Q: What does DFT-PBEsol give for magnesium molybdenum nitride (MgMoN₂) in P6₃/mmc (+3% biaxial strain in the (0001) plane, other dimensions held)?
A: The computed electronic band gap is 0.29 eV.

Q: What does B3LYP give for Be₂Mg₃Se₂Te₃ in R3m?
A: The computed electronic band gap is 2.75 eV.

Task: estimate the LDA+U result for RuCu₂O₂F₄ in C2/m.
Answer: computed electronic band gap 0.44 eV

Q: What does DFT-HSE06 give for Ba₂Ag₄Sn₂SeS₅Te₂ in P1?
A: The computed electronic band gap is 1.29 eV.

Task: estimate the HISS result for intermetallic Co₄ZnIn₃ in P4/mmm.
Answer: computed electronic band gap 0.00 eV

Task: estimate the DFT-HSE06 result for palladium manganese nickel sulfide (Pd₆MnNiS₈) in P2/m.
Answer: computed electronic band gap 0.00 eV

Task: estimate the DFT-HSE06 result for HfTiMo2O10 in P-1 (on the lattice of HfZrMo2O10).
Answer: computed electronic band gap 3.69 eV

Q: What does DFT-HSE06 give for manganese mercury fluoride (MnHgF₂) in C2/m?
A: The computed electronic band gap is 0.68 eV.

Q: What does DFT (LDA) give for HfPt₂S₂Se₄ in P3m1 (-2.4% biaxial strain in the (0001) plane)?
A: The computed electronic band gap is 0.34 eV.

Q: What does DFT-HSE06 give for rhodium silver germanide (Rh₂AgGe) in Fm3̄m?
A: The computed electronic band gap is 0.00 eV.

Task: estimate the DFT-r2SCAN result for zirconium platinum nickel germanide (Zr₃Pt₂NiGe₃) in P3m1 (+1% biaxial strain in the (11-20) plane).
Answer: computed electronic band gap 0.86 eV

Task: estimate the HISS result for intermetallic Ta₂Ni₃PdAu₂ in C222.
Answer: computed electronic band gap 0.00 eV

Q: What does LDA+SOC give for α-CTa2 in P-3m1?
A: The computed electronic band gap is 0.00 eV.
When CTa2 (P-3m1) is measured, the band gap is 0 eV (a metal, no gap).

Q: What does LDA (VWN) give for zirconium tantalum vanadium germanide (Zr₂TaVGe₂) in Immm?
A: The computed electronic band gap is 0.00 eV.

Task: estimate the DFT-HSE06 result for cesium samarium oxide (CsSmO₂) in R3̄m (on the lattice of RbSmO2).
Answer: computed electronic band gap 0.00 eV

Q: What does HISS give for intermetallic CoPt₂Ni₈ in C2/m (+1% biaxial strain in the (010) plane, other dimensions held)?
A: The computed electronic band gap is 0.00 eV.

Q: What does rMS-RPBEl give for Sr2NiCuAs2 in P-6m2?
A: The computed electronic band gap is 0.00 eV.

Q: What does evGW@r2SCAN give for AgNCO in P2₁/m (at 1.5 GPa)?
A: The computed electronic band gap is 5.86 eV.

Q: What does DFT-HSE06 give for vanadium iron arsenide (VFeAs₂) in Pmc2₁ (spins parallel)?
A: The computed electronic band gap is 0.00 eV.

Task: estimate the DFT-HSE06 result for Mo₂O₂ICl₇ in P1 (-1.5% biaxial strain in the (100) plane).
Answer: computed electronic band gap 1.22 eV

Q: What does rev-vdW-DF2 give for Ga7AlTe3Se5 in P3m1 (+0.75% biaxial strain in the (0001) plane)?
A: The computed electronic band gap is 0.21 eV.

Task: estimate the HSE06+D3(BJ) result for Zr₃SnSe₆Te₂ in P1 (at 3 GPa).
Answer: computed electronic band gap 0.00 eV

Q: What does HISS give for PbGe₃Se₂Te₂ in Fmm2 (on the lattice of Sn3PbSe2Te2)?
A: The computed electronic band gap is 1.10 eV.

Task: estimate the DFT-PBEsol result for intermetallic Zr₁₀CrW in P1̄ (+0.8% biaxial strain in the (001) plane).
Answer: computed electronic band gap 0.00 eV